Calculated properties

compound  space group  case  method  result
CaTi$_2$Ir$_2$  I4/mmm  5 GPa  r2SCAN+SOC  calculated band gap 0.00 eV
NbNi6Ga  P4/mmm  -  BEEF-vdW  volume 12.1 Å³ per atom
AlB$_4$N$_5$  R3m  5 GPa  hybrid DFT (HSE06)  calculated smallest direct gap 5.501 eV
MgCu$_2$Ga$_2$S$_5$  Cm  -  PET-OMat-S (machine-learned potential)  energy of formation -0.73 eV per atom